First-principles data

DFT-PBEsol run on TlIn(OH)4 [C2] finished: formation energy per atom = -1.13 eV/atom
DFT-PBEsol run on WTcRuGa [F-43m] finished: line resistivity at 8 nm linewidth and 300 K (square cross-section) = 50.6 μΩ-cm
hybrid DFT (HSE06) run on B3Dy3K2O10 [No. 8] (remark: 4f levels left out) finished: theoretical energy band gap = 5.18 eV
an independent-particle absorption spectrum (r²SCAN, shifted to HSE06's gap) run on potassium vanadium molybdenum oxide KVMoO6 [No. 9], gap: HSE06, wavelength: 589, thickness: 500 finished: Abbe's number = 14.4
DFT (r2SCAN) run on tantalum molybdenum hydride Ta2MoH2 [No. 8] finished: theoretical energy band gap = 0.00 eV
DFT (r2SCAN) run on La2Na2OSb2 [No. 139] finished: mass density = 4.62 g/cm3, cohesive energy E_c = 4.07 eV/atom, N(E_F) = 0.171 per eV per atom
optB86b-vdW run on MgGa2S4 [P-3m1] finished: formation energy per atom = -0.96 eV/atom
a learned potential, at 300 K with vibrations, on a structure that the potential relaxed and DFT didn't run on intermetallic Tb3Rh2Pd2In [No. 123] finished: mean atomic volume at room temperature from a machine-learned force field with lattice vibrations = 19.61 A^3/atom
DFT (r2SCAN) run on BaHg2F6 [I4/mmm] finished: mass density = 7.57 g/cm3, decomposition energy (negative if stable) = 41 meV per atom, cohesive energy E_c = 3.34 eV/atom
DFT (r2SCAN) run on Rh2S3 (rhodium sesquisulfide) [No. 167], temperature: 300 finished: 4-phonon to total scattering rate ratio for heat-carrying modes (phonon BTE, r2SCAN, 300 K) = 2 %, phonon MFP at 50% of cumulative κ_L at room temperature from the Boltzmann transport equation with r2SCAN = 124.5 nm
r²SCAN+rVV10 run on AlVO4 (aluminum orthovanadate) [No. 63] finished: static relative permittivity = 9.0
r²SCAN+rVV10 run on AsClGa [No. 164] finished: formation energy per atom = -0.75 eV/atom